DFT results

## Cd23Mg8SiSe32 [P-42m, No. 111]
HSEsol results
formation energy: -0.85 eV per atom

## Mg3SeS2 [Cc, No. 9]
DFT-HSE06 results
formation energy: -1.51 eV per atom

## PmI3 (promethium iodide) [P63/mmc, No. 194]
r2SCAN+rVV10 results
formation energy: -1.54 eV per atom

## Ca23Hf4GeO32 [Cm]
DFT-r2SCAN results
formation energy: -3.27 eV per atom